Simulation summary

Calculations on the (100) face of orthorhombic Mo3Ta3W2 (space group #71) (film thickness 4.8 Å) with PBEsol yield a specific surface energy of 3.79 J/m^2.
With LDA, we obtain for the (001) face of monoclinic Ge2Si2Y3 (space group #12) (film thickness 13.4 Å) (remark: doubtful: it includes the strain energy of another functional's geometry) a specific surface energy of 1.30 J/m^2.
With r2SCAN+rVV10, we obtain for the (100) surface of RbBaBr3 (space group Pmmn) (4.9 Å film) a specific surface energy of 0.29 J/m^2.
Calculations on the (010) face of orthorhombic CrIn2O8Te (space group #65) (film thickness 3.4 Å) with PBEsol yield a specific surface energy of 0.78 J/m^2.
Calculations on the (101) surface of Ti3WCo2 (space group P4/mmm) (11.5 Å film) with r2SCAN+rVV10 yield a specific surface energy of 3.11 J/m^2.
With r²SCAN, we obtain for the (010) surface of AgMnO2 (space group C2/m) (8.6 Å film) (remark: not the ground state) a specific surface energy of 1.14 J/m^2.
Calculations on the (010) face of monoclinic Co2Ge4La3 (space group #12) (film thickness 8.3 Å) with BEEF-vdW (remark: doubtful: it includes the strain energy of another functional's geometry) yield a specific surface energy of 1.22 J/m^2.
With r2SCAN+SOC, we obtain for the (001) face of monoclinic Ba2SnTe3 (space group #15) (film thickness 4.5 Å) (remark: doubtful: it includes the strain energy of another functional's geometry) a specific surface energy of 0.40 J/m^2.
Calculations on the (110) face of fcc ruthenium monohydride (film thickness 9.8 Å) with PBEsol yield a specific surface energy of 2.70 J/m^2.
With HSE06, we obtain for the (11-20) face of rhombohedral La2Mg3Zn3 (space group #160) (film thickness 10.0 Å) (remark: doubtful: it includes the strain energy of another functional's geometry) a specific surface energy of 0.94 J/m^2.
With GAM, we obtain for the (11-20) face of trigonal AsI6MnTl (space group #149) (film thickness 7.3 Å) (remark: doubtful: it includes the strain energy of another functional's geometry) a specific surface energy of 0.00 J/m^2.
With MACE-MPA-0 (machine-learned potential), we obtain for the (11-20) face of trigonal In3Pd2 (space group #164) (film thickness 4.5 Å) a specific surface energy of 0.71 J/m^2.
With HSE06, we obtain for the (110) face of tetragonal La2Mg (space group #123) (film thickness 7.9 Å) (remark: doubtful: it includes the strain energy of another functional's geometry) a specific surface energy of 0.76 J/m^2.
With r2SCAN+SOC, we obtain for the (110) face of cubic Cl6CsV (space group #216) (film thickness 10.6 Å) (remark: doubtful: it includes the strain energy of another functional's geometry) a specific surface energy of 0.06 J/m^2.
With HSEsol+SOC, we obtain for the (001) face of cubic PPtS (space group #198) (film thickness 8.7 Å) (remark: doubtful: it includes the strain energy of another functional's geometry) a specific surface energy of 0.37 J/m^2.
Calculations on the (11-20) surface of RhAl3S6 (space group R-3) (9.0 Å film) with HISS (remark: doubtful: it includes the strain energy of another functional's geometry) yield a specific surface energy of 0.74 J/m^2.
Calculations on the (110) surface of MnPd3Al4 (space group P4/mmm) (4.2 Å film) with r²SCAN yield a specific surface energy of 1.35 J/m^2.
With HSE06, we obtain for the (10-10) face of rhombohedral AgF2Rb (space group #166) (film thickness 11.8 Å) (remark: doubtful: it includes the strain energy of another functional's geometry) a specific surface energy of 0.35 J/m^2.
With TM, we obtain for the (10-10) surface of Ca3Mg3In2 (space group P-62m) (6.9 Å film) (remark: doubtful: it includes the strain energy of another functional's geometry) a specific surface energy of 0.93 J/m^2.
Calculations on the (110) face of tetragonal NiZn3Zr4 (space group #123) (film thickness 11.5 Å) with PBEsol yield a specific surface energy of 1.82 J/m^2.
With optPBE-vdW, we obtain for the (11-20) surface of TaVB4 (space group P6/mmm) (7.6 Å film) (remark: doubtful: it includes the strain energy of another functional's geometry) a specific surface energy of 2.75 J/m^2.
With AM05, we obtain for the (10-10) face of trigonal Au2LaMgZn2 (space group #164) (film thickness 11.6 Å) (remark: doubtful: it includes the strain energy of another functional's geometry) a specific surface energy of 1.51 J/m^2.
Calculations on the (100) face of monoclinic Al8W3 (space group #12) (film thickness 8.9 Å) with HSE03 (remark: doubtful: it includes the strain energy of another functional's geometry) yield a specific surface energy of 2.54 J/m^2.
With PET-MAD-S 1.6 (machine-learned potential), we obtain for the (010) surface of Al2B3As3Sb2 (space group Imm2) (5.6 Å film) (remark: doubtful: the cells may differ in a second way, such as a distortion that only some of them made, so their differences needn't come from the stated change) a specific surface energy of 0.85 J/m^2.